r2SCAN+D3(BJ) run on Ba4TeSe3S4 (Cm) finished: electron effective mass = 0.86 m_0
OFR2 run on In4Al2NP5 (Pm, No. 6), Cd-for-Al substitution (site 2 of 2), 1-in-4 replacement (remark: doubtful: it includes the strain energy of another functional's geometry) finished: substitutional energy = 1.83 eV
vdW-DF-C09 run on Ba3Sr2CaO6 (C2, No. 5) finished: calculated band-gap energy = 2.44 eV
HSE06 run on FePtNi2 (100) surface (I4/mmm, No. 139), 7.3 Å thick layer (remark: doubtful: the cells may be in different spin or electronic states, so their differences needn't come from the stated change) finished: total magnetic moment per atom = 1.38 μ_B/atom
PBEsol+DMFT run on Sr3PdSn3Bi2 (P31m) finished: maximum dynamically screened moment of a d shell in the paramagnetic state = 0.019 Bohr magnetons, largest unscreened (instantaneous) d-shell local moment = 0.640 Bohr magnetons
PBEsol run on ordered BaIn3.5Al0.5 (P-4m2, No. 115), neutral In vacancy (site 3 of 5), 30-atom supercell, referenced to the pure elements finished: defect formation enthalpy ΔHf = 0.54 eV
PBEsol+DMFT run on Fe3Al2Si (P6_3/mmc, No. 194) finished: maximum dynamically screened moment of a d shell in the paramagnetic state = 1.080 Bohr magnetons, largest unscreened (instantaneous) d-shell local moment = 1.958 Bohr magnetons, quasiparticle mass enhancement = 2.808
HISS+SOC run on Cs3GaF6 (R-3), (11-20) surface, 6.7 Å film finished: calculated direct gap Eg,dir = 7.652 eV
LDA run on Ti2InN MAX phase, Mg-for-Ti substitution, 1-in-16 replacement (remark: doubtful: it includes the strain energy of another functional's geometry) finished: substitutional energy = 1.61 eV
HSE06+D3(BJ) run on Nb2Pt3S6Se4 (P3m1, No. 156), neutral antisite Pt on the S sublattice (site 3 of 6), 45-atom supercell, referenced to the pure elements (remark: doubtful: it includes the strain energy of another functional's geometry) finished: defect formation enthalpy ΔHf = 1.33 eV
r2SCAN run on Sr4SnP (P4/mmm, No. 123) finished: calculated band-gap energy = 0.00 eV
r2SCAN run on La3Au2Ag3 (10-10) surface (P-62m, No. 189), 19.3 Å thick layer finished: E_vac − EF = 3.06 eV